First-principles data

Pt5NiP (space group #123), Fe substitutional on Ni (Fe_Ni), site fraction 1/4 | PBEsol+DMFT | largest local d moment surviving at long times in the paramagnet: 3.077 μ_B | largest unscreened (instantaneous) d-shell local moment: 3.196 μ_B
InMnBr3 (space group #62) | PBEsol+DMFT | largest local d moment surviving at long times in the paramagnet: 4.871 μ_B | largest unscreened (instantaneous) d-shell local moment: 4.884 μ_B
TiW2NbO8(010) slab (space group #35), 3.4 Å thick film | PBEsol+DMFT | largest local d moment surviving at long times in the paramagnet: 1.427 μ_B | largest unscreened (instantaneous) d-shell local moment: 1.821 μ_B
cobalt metaborate (CoB2O4) (space group #15) | PBEsol+DMFT (remark: not the ground state) | largest local d moment surviving at long times in the paramagnet: 2.887 μ_B | largest unscreened (instantaneous) d-shell local moment: 2.907 μ_B